amorphous InGaZnO4 (cooled at 3 K/ps), Zn atom (bonded to 5 O; 3.56 Å from the defect) at an O vacancy holding one H (charge -1; as H on metal; the missing O was bonded to 2 In, 1 Ga and 1 Zn; nearest metals Zn at 1.7 Å, Ga at 1.7 Å, In at 2.0 Å, In at 2.3 Å and Zn at 3.2 Å) | r²SCAN (remark: not checked against measurements; a learned potential made the glass; it may ionize in a larger cell; metals trap two of the electrons, and in HSE06 such forms are almost never as stable as charge +1; without the cell's charged background, about 0.2 eV higher per unit of positive charge; with the core hole its sign may differ) | initial-state contribution to the Zn 1s binding energy shift from the average over Zn atoms in the defect-free film -0.27 eV | initial-state Zn 1s core-level binding energy shift relative to the same atom in the defect-free structure -0.25 eV